First-principles data

At the DD-PBE0 on HSE06 geometries level, Ru incorporated on the Ge sublattice in tetragonal germania (q = 0, S = 1, near-D2h (mmm) point group) shows a summed spin population Σρ(Ge) of 0.01 electrons, a summed spin population Σρ(O) of 0.49 electrons and a summed spin population Σρ(Ru) of 1.50 electrons.

According to r2SCAN meta-GGA, a Ga atom (bonded to 4 O and 1 H; to 4 O without the defect; 2.20 Å from the defect) at an O vacancy with one H 3.5 Å away (charge -1; as H on metal; the missing O was bonded to 1 In and 2 Ga; the metals nearest to the vacant site are In at 1.5 Å, Ga at 1.7 Å, In at 2.6 Å, Ga at 2.9 Å and Ga at 3.2 Å) in In-Ga-Zn oxide (amorphous, 1:2:1 metal atomic ratio) (remark: such values missed their lab check; a learned potential made the glass; metals trap two of the electrons, and in HSE06 such forms are almost never as stable as charge +1) has a C_Q(⁷¹Ga) of 27.4 MHz and an electric field gradient asymmetry parameter of 0.81.

At the r2SCAN meta-GGA level, Sn incorporated on the Zn sublattice in MgO2Zn (Pmc2_1, #26) (alloy with an ordered atomic arrangement) shows a number of singly occupied orbitals in the +2 charge state of 0.0, a number of singly occupied orbitals in the +1 charge state of 1, a number of singly occupied orbitals in the 0 charge state of 0.0 and an on-site magnetic moment of Sn in the +1 charge state, integrated over the PAW sphere of 0.18 Bohr magnetons.

According to optB86b-vdW on r²SCAN geometries, Sc migration by the vacancy mechanism in VN (P-6m2) (on V's site, paired with a vacancy of V) (remark: the same calculation in r2SCAN missed its lab check; a structure wasn't relaxed in its final electronic state) has an extrinsic diffusion activation energy (fixed vacancy concentration) of 1.95 eV.

According to RPBE//r²SCAN+rVV10, the etch step *ZrF4 + HF(g) → *ZrF4-F + H (on 1 O) (HF splitting its H-F bond) on fluorinated monoclinic ZrO2(-111) carrying 18.0 F per square nanometre (site Zr initially bonded to O at 1.97, 1.99, 2.24 Å and F at 2.02, 2.07, 2.16, 2.36 Å, 1.33 nm² cell) (remark: not checked against measurements; an adsorbed atom ends beneath the surface; other bonds change too; the surface is metastable, as it has a lower form) has a ΔE of the same dissociation, separated reactants to lowest-energy product found, bonding not necessarily as in the equation of 0.77 eV.

According to rev-vdW-DF2//r²SCAN+rVV10, SiH3(NiPr2) on Ge(100)(2×1) with a single OH and a single H on each dimer, the OH groups aligned on one side of the row (associative (non-dissociative) adsorption at 0.78 nm⁻²) (remark: not checked against measurements; at best metastable, as a reacted form is lower in r2SCAN+rVV10) has an adsorption energy, negative when adsorption is favourable of -0.69 eV.

According to optB88-vdW on rev-vdW-DF2 geometries, an ordered monolayer of the phosphonic acid C6H6F9O3P (R-PO(OH)2 → RPO3H* + ½ H2, R = 1H,1H,2H,2H-perfluorohexyl) on bare Cu(100) (2.63 molecules per nm², 1 per cell) (remark: not checked against measurements) has a ΔE_rxn per molecule (vs uncoated surface + gas, negative if favourable) of -2.21 eV.

According to r²SCAN+rVV10, the added Ni atom (originally bonded to 3 Ni) carrying 2 CH3COO on Ni(111) with an adatom (1.30 nm² cell) has a Ni Bader charge of 0.63 e, a total net charge on the ligands (Bader) of -1.32 e, an outward movement of the Ni atom of 0.08 angstrom, a length of the shortest bond between Ni and a surface atom of 2.26 angstrom and a number of unbroken bonds between the Ni atom and the surface of 4.

According to r²SCAN on r²SCAN+rVV10 geometries, a Ru atom (bonded to 6 C, and to 4 W of the surface) of intact adsorbed RuCp2 on W(110) (clean surface) (surface concentration Γ = 0.88 nm⁻²) (remark: partly dissociated, with a bond stretched by over 18%) has a Bader charge on Ru in the ground state of -0.09 e, a Q_Bader of Ru (final state, incl. core-hole charge) of -0.32 e and a Bader electrons gained by the adsorbate upon core-hole creation (overestimates the charge transfer) of 1.07.

According to HSE06//r²SCAN+rVV10, the removal of one surface atom as Si(g) on initially clean Si(100)-p(2×2) with buckled dimers after adsorption of 13.5 N atoms per nm² (simulation cell with a 1.18 nm² cross-section parallel to the surface) (remark: not checked against measurements; a rebuilt layer, which a real surface needn't reach; an upper bound) has an energy required for removal at the least strongly held site found, any ligands being taken from the surface of 5.22 eV.

According to r2SCAN meta-GGA, the Si–vacancy pair moving on the Zn sublattice in zinc-blende ZnS (F-43m, #216) (path: the lowest for long-range travel, charge 0) (remark: not checked against measurements) has a lowest principal value of the migration dipole tensor, P_saddle − ⟨P_ground⟩ with the ground state averaged over its orientations (positive when it dilates the lattice) of -7.3 eV, an intermediate principal value of the saddle-point elastic dipole tensor relative to the orientation-averaged ground state (positive = expansive) of -5.1 eV and a largest principal value of the saddle-point elastic dipole tensor relative to the orientationally averaged ground-state dipole tensor (positive for lattice expansion) of 1.8 eV.

At the DD-PBE0 on HSE06 geometries level, Co incorporated on the B sublattice in c-boron nitride (charge +1, spin 1/2, about Cs symmetry, nucleus: Co with 4 N at 1.74 to 1.75 Å, part of the defect and with the most spin) shows a spin density integrated over the atom's Voronoi cell of 0.822 electrons.

At the rev-vdW-DF2 level, the band of the Si-O stretch of OH bonded to Si (mixed with the motion of the slab's own bonds; the higher in wavenumber of 2 such; one mode per cell) at the reacting site before the step O-H* + O-Si(nPr)Cl2* → (O)2Si(nPr)Cl* + HCl (earlier: Si(nPr)Cl3 binds at O-H and loses Cl as HCl) on amorphous SiO2 with 4.1 OH per nm² (1.5 nm² cell) (remark: such values missed their lab check in r2SCAN+rVV10; one small patch, and a learned potential made the glass) shows a harmonic normal-mode frequency of 964 cm^-1.

According to HSE06 (relaxed in HSE06), Cl on O's site in amorphous Ga2O3 (at an O site originally bonded to Ga at 1.81 Å, Ga at 1.89 Å, Ga at 1.90 Å) (remark: a learned potential made the glass; not checked against measurements; one site in one model; includes a lasting rearrangement of the glass) has a Fermi level, counted upwards from the conduction band minimum, at which the ion takes two electrons and parts into a neutral O vacancy and a distant ion (charge +1) of -0.37 eV.

At the HSE06 hybrid DFT level, an O vacancy near the interface of amorphous Al2O3 on ZnO(11-20) (5.6 Å into the ZnO from interface 2, at a site bonded to 4 Zn) (remark: one site in one model; a metastable level; this method missed its lab check) shows an ε(+2/+1) − E_VBM, ZnO of 1.92 eV, an energy from the +2/+1 defect transition level up to the ZnO CBM of 0.61 eV, a (+2/+1) charge transition level above the VBM of amorphous Al2O3 of 2.48 eV, a trap level (+2/+1) below EC of a-Al2O3 of 2.96 eV, an ε(+1/0) − E_VBM, ZnO of 1.38 eV and an energy from the +1/0 defect transition level up to the ZnO CBM of 1.15 eV.

At the harmonic transition-state theory on rev-vdW-DF2 level, the elementary step MoO2Br2(ads) + Si(ads) → MoO2Br(ads) + SiBr(ads) on tetragonal MoSi2(110) (Mo/Si termination) (remark: this method missed its lab check on barriers) shows a log10 k_fwd (s⁻¹ per site, unit coverages) at 200 °C of 5.0, a log10 k_fwd (s⁻¹ per site, unit coverages) at 300 °C of 6.5, a log10 k_fwd (s⁻¹ per site, unit coverages) at 400 °C of 7.6 and a log10 kb (s⁻¹ per site, unit coverages) at 300 °C of 9.5.